DFT results

compound; case; functional; remark; bond length Si-H [Å]; bond length Si-I [Å]; bond length Si-F (to the surface) [Å]; height above the adsorbate-free surface's top heavy atom [Å]
F–Si(100)(2×1) with one Si–F bond per dimer atom; "Si atom (in H2ISi; bonded to 2 H and I, and to F of the surface) of reacted SiH2I2 (split into FH2ISi (with F from the slab, with no bond to the surface) and I (on Si)), adsorbed at a surface density of 0.85 × 10¹⁴ per cm²"; r2SCAN+rVV10; other products may be lower; 1.47; 2.43; 1.61; 1.5